DFT results

## Ge₂MnPdSr(100) (I4̄m2), 4.3 Å thick layer
LDA+SOC results
work function: 3.61 eV